{"compound": "TaWS2Se2", "space_group": "P3m1", "system": "neutral F interstitial, 24-atom cell, from the pure elements", "method": "PET-MAD-S 1.6 (machine-learned potential)", "remark": "doubtful: it includes the strain energy of another functional's geometry", "formation energy E_f [eV]": -1.32}
{"compound": "Ga₄CaBaO₈", "space_group": "Imm2", "system": "Vac_{Ga}⁰ center, relative to the pure elements, supercell of 28 atoms", "method": "DFT (LDA)", "remark": "doubtful: it includes the strain energy of another functional's geometry", "formation energy E_f [eV]": 10.20}
{"compound": "NbMoS4", "space_group": "P-6m2", "system": "neutral S vacancy (next to 3 Nb), 24-atom cell, from the pure elements", "method": "MACE-MPA-0 (machine-learned potential)", "remark": "doubtful: it includes the strain energy of another functional's geometry", "formation energy E_f [eV]": 2.14}
{"compound": "W2Mo2S3Se5", "space_group": "P3m1", "system": "neutral Se vacancy (site 1 of 5), 36-atom cell, from the pure elements", "method": "rVV10", "formation energy E_f [eV]": 2.63}
{"compound": "SnMg₂S₃", "space_group": "Immm", "system": "Vac_{S}⁰ center (site 1 of 2), relative to the pure elements, supercell of 30 atoms", "method": "DFT-PBE", "remark": "doubtful: it includes the strain energy of another functional's geometry", "formation energy E_f [eV]": 2.93}
{"compound": "ZnMgO₂", "space_group": "R3̄m", "system": "Vac_{O}⁰ center, relative to the pure elements, supercell of 28 atoms", "method": "SevenNet-l3i5 (machine-learned potential)", "formation energy E_f [eV]": 5.11}
{"compound": "Ti2CdPb", "space_group": "I4/mmm", "system": "neutral Pb vacancy, 32-atom cell, from the pure elements", "method": "DFT-r2SCAN", "remark": "doubtful: it includes the strain energy of another functional's geometry", "formation energy E_f [eV]": 1.99}
{"compound": "Cd3Hg2S3Se2", "space_group": "R3m", "system": "neutral Hg-on-Se antisite (next to 4 Hg), 40-atom cell, from the pure elements", "method": "r²SCAN+D3(BJ)-ATM", "formation energy E_f [eV]": 2.07}
{"compound": "TiHfSi₄", "space_group": "P2₁/m", "system": "Vac_{Hf}⁰ center, relative to the pure elements, supercell of 24 atoms", "method": "vdW-DF-cx", "remark": "doubtful: it includes the strain energy of another functional's geometry", "formation energy E_f [eV]": 3.27}
{"compound": "rock-salt SnTe", "space_group": "Fm-3m", "system": "neutral Li interstitial, 32-atom cell, Sn-rich", "method": "DFT-PBE", "formation energy E_f [eV]": -0.27}
{"compound": "GeBiSbSe₄", "space_group": "R3m", "system": "Se_{Sb}⁰ center, relative to the pure elements, supercell of 28 atoms", "method": "PET-MAD-S 1.6 (machine-learned potential)", "remark": "doubtful: it includes the strain energy of another functional's geometry", "formation energy E_f [eV]": 1.27}
{"compound": "Ge₆Si", "space_group": "C2/m", "system": "Vac_{Ge}⁰ center (site 5 of 6), Ge-rich case, periodic cell with 56 atoms", "method": "DFT-r2SCAN", "remark": "doubtful: it includes the strain energy of another functional's geometry", "formation energy E_f [eV]": 2.91}
{"compound": "Mo₃W₂", "space_group": "C2/m", "system": "Vac_{Mo}⁰ center (site 2 of 2), W-rich case, periodic cell with 25 atoms", "method": "PET-MAD-S 1.6 (machine-learned potential)", "formation energy E_f [eV]": 3.12}
{"compound": "NbTaLiNaO₆", "space_group": "R3", "system": "Li_{Na}⁰ center, relative to the pure elements, supercell of 40 atoms", "method": "MACE-MPA-0+D3(BJ) (machine-learned potential)", "formation energy E_f [eV]": -0.27}
{"compound": "Mo₂S₃Se", "space_group": "Pmm2", "system": "Vac_{S}⁰ center (site 2 of 3), relative to the pure elements, supercell of 24 atoms", "method": "PBE+D3(BJ)", "formation energy E_f [eV]": 3.26}
{"compound": "LiNbO3-type FeScO₃", "system": "Vac_{Sc}⁰ center, relative to the pure elements, supercell of 40 atoms", "method": "DFT-PBE", "formation energy E_f [eV]": 9.11}
{"compound": "Pt₃Ti", "space_group": "Cmmm", "system": "Vac_{Pt}⁰ center (site 1 of 2), in-plane strain: -0.5% biaxial, plane: (110), cell size: 32 atoms, μ_Pt at the Pt-rich limit", "method": "SevenNet-0 (machine-learned potential)", "formation energy E_f [eV]": 1.29}
{"compound": "L12 Zn₃Mn", "space_group": "Pm3̄m", "system": "Vac_{Mn}⁰ center, Mn-rich case, periodic cell with 32 atoms", "method": "vdW-DF-C09", "remark": "not the ground state; doubtful: it includes the strain energy of another functional's geometry", "formation energy E_f [eV]": 1.34}
{"compound": "NbTiSr₂O₆", "space_group": "P4/mmm", "system": "Cᵢ⁰ center, relative to the pure elements, supercell of 30 atoms", "method": "DFT-PBE", "remark": "doubtful: it includes the strain energy of another functional's geometry", "formation energy E_f [eV]": 4.73}
{"compound": "monoclinic WO3", "space_group": "P21/c", "system": "neutral O vacancy (site 6 of 6), 32-atom cell, W-rich", "method": "TPSS", "remark": "doubtful: it includes the strain energy of another functional's geometry", "formation energy E_f [eV]": 1.42}
{"compound": "Mg4ZnO5", "space_group": "R-3m", "system": "neutral Zn vacancy, 40-atom cell, from the pure elements", "method": "DFT-PBEsol", "formation energy E_f [eV]": 5.46}
{"compound": "ZrHf₄C₅", "space_group": "R3̄m", "system": "Vac_{Hf}⁰ center (site 1 of 2), relative to the pure elements, supercell of 30 atoms", "method": "PET-MAD-S 1.6 (machine-learned potential)", "formation energy E_f [eV]": 9.38}
{"compound": "MoWSe₂Te₂", "space_group": "P3m1", "system": "Vac_{W}⁰ center, relative to the pure elements, supercell of 24 atoms", "method": "rev-vdW-DF2", "formation energy E_f [eV]": 2.97}
{"compound": "TiHfTe₄", "system": "Vac_{Ti}⁰ center in a sheet, relative to the pure elements, supercell of 36 atoms", "method": "rev-vdW-DF2", "remark": "doubtful: it includes the strain energy of another functional's geometry", "formation energy E_f [eV]": 3.74}
{"compound": "R-phase FeBiO₃", "system": "Vac_{Bi}⁰ center, relative to the pure elements, supercell of 40 atoms", "method": "RPBE", "remark": "doubtful: it includes the strain energy of another functional's geometry", "formation energy E_f [eV]": 2.78}
{"compound": "Ti8N5", "space_group": "P-4m2", "system": "neutral Ti vacancy (site 3 of 4), 26-atom cell, Ti-rich", "method": "DFT-PBEsol", "formation energy E_f [eV]": 4.62}
{"compound": "MoWS₂Se₂", "space_group": "P6̄m2", "system": "Seᵢ⁰ center, relative to the pure elements, supercell of 24 atoms", "method": "DFT-PBE", "remark": "doubtful: it includes the strain energy of another functional's geometry", "formation energy E_f [eV]": 4.40}
{"compound": "Zn₃MgO₄", "space_group": "Amm2", "system": "Vac_{Zn}⁰ center (site 1 of 2), relative to the pure elements, supercell of 32 atoms", "method": "DFT-PBEsol", "formation energy E_f [eV]": 5.76}
{"compound": "FeCo", "space_group": "R3̄m", "system": "Vac_{Fe}⁰ center, Fe-rich case, periodic cell with 32 atoms", "method": "DFT-PBE", "formation energy E_f [eV]": 1.61}
{"compound": "V₃NbO₈", "space_group": "Cmmm", "system": "Oᵢ⁰ center, relative to the pure elements, supercell of 24 atoms", "method": "r²SCAN+rVV10", "remark": "doubtful: it includes the strain energy of another functional's geometry", "formation energy E_f [eV]": 0.69}
{"compound": "Ge₄SnSiN₈", "space_group": "R3m", "system": "Vac_{N}⁰ center (next to 3 Ge and 1 Sn), relative to the pure elements, supercell of 28 atoms", "method": "DFT (LDA)", "remark": "doubtful: it includes the strain energy of another functional's geometry", "formation energy E_f [eV]": 2.21}
{"compound": "SnSi₅C₆", "space_group": "C2", "system": "Si_{C}⁰ center (site 3 of 3), relative to the pure elements, supercell of 36 atoms", "method": "r²SCAN+rVV10", "remark": "doubtful: it includes the strain energy of another functional's geometry", "formation energy E_f [eV]": 3.40}